DFT results

- MgHf2MnIr2Al2 [P-4m2]: r2SCAN Hf quadrupolar coupling constant CQ (absolute value) 343 MHz, position of the highest-frequency peak in the hafnium NQR spectrum 69.2 MHz, EFG Vzz (Mn) 0.08 ×10²¹ V/m², η of the EFG at Mn 0.00, Mn quadrupolar coupling constant CQ (absolute value) 0.600 MHz, position of the highest-frequency peak in the manganese NQR spectrum 0.180 MHz
- CaBiCuSe3 [P21/m]: r2SCAN+rVV10 Bi quadrupolar coupling constant CQ (absolute value) 135 MHz, position of the highest-frequency peak in the bismuth NQR spectrum 22.2 MHz, EFG Vzz (Cu) 2.15 ×10²¹ V/m², η of the EFG at Cu 0.21, Cu quadrupolar coupling constant CQ (absolute value) 11.5 MHz, position of the highest-frequency peak in the copper NQR spectrum 5.77 MHz
- Cd2Os(CN)6 [P-31m]: r2SCAN N quadrupolar coupling constant CQ (absolute value) 2.52 MHz, position of the highest-frequency peak in the nitrogen NQR spectrum 1.99 MHz
- rubidium lanthanum cadmium sulfide (RbLaCdS3) [Cmcm]: r2SCAN+rVV10 La quadrupolar coupling constant CQ (absolute value) 32.9 MHz, position of the highest-frequency peak in the lanthanum NQR spectrum 6.30 MHz, EFG Vzz (Cd) -9.03 ×10²¹ V/m², η of the EFG at Cd 0.07
- scandium indium selenide (Sc2InSe4) [Cmcm]: r2SCAN In quadrupolar coupling constant CQ (absolute value) 240 MHz, position of the highest-frequency peak in the indium NQR spectrum 39.9 MHz
- Mg4NiZn intermetallic [I4/mcm]: r2SCAN Zn quadrupolar coupling constant CQ (absolute value) 14.7 MHz, position of the highest-frequency peak in the zinc NQR spectrum 4.40 MHz
- SrNi4Ge4 [I4/m]: r2SCAN Ni quadrupolar coupling constant CQ (absolute value) 5.20 MHz, position of the highest-frequency peak in the nickel NQR spectrum 2.81 MHz, EFG Vzz (Ge) 6.91 ×10²¹ V/m², η of the EFG at Ge 0.53, Ge quadrupolar coupling constant CQ (absolute value) 32.8 MHz, position of the highest-frequency peak in the germanium NQR spectrum 5.33 MHz
- C30H16Cl2CuN4O4 [P-1]: r2SCAN+rVV10 Cl quadrupolar coupling constant CQ (absolute value) 28.7 MHz, position of the highest-frequency peak in the chlorine NQR spectrum 14.4 MHz
- platinum indium boride (Pt7InB2) [C222]: r2SCAN B quadrupolar coupling constant CQ (absolute value) 0.422 MHz, position of the highest-frequency peak in the boron NQR spectrum 0.240 MHz
- Zr2Zn2GaAl intermetallic [P-6m2]: r2SCAN Ga quadrupolar coupling constant CQ (absolute value) 22.1 MHz, position of the highest-frequency peak in the gallium NQR spectrum 11.1 MHz, EFG Vzz (Al) 1.86 ×10²¹ V/m², η of the EFG at Al 0.00, Al quadrupolar coupling constant CQ (absolute value) 6.60 MHz, position of the highest-frequency peak in the aluminum NQR spectrum 1.98 MHz
- potassium lithium zirconium sulfide (K3LiZr3S8) [R-3m]: r2SCAN Li quadrupolar coupling constant CQ (absolute value) 0.010 MHz, position of the highest-frequency peak in the lithium NQR spectrum 0.005 MHz, EFG Vzz (Zr) 7.61 ×10²¹ V/m², η of the EFG at Zr 0.05, Zr quadrupolar coupling constant CQ (absolute value) 32.4 MHz, position of the highest-frequency peak in the zirconium NQR spectrum 9.71 MHz
- CrCo2Ir intermetallic [Cmcm]: r2SCAN Co quadrupolar coupling constant CQ (absolute value) 13.4 MHz, position of the highest-frequency peak in the cobalt NQR spectrum 2.82 MHz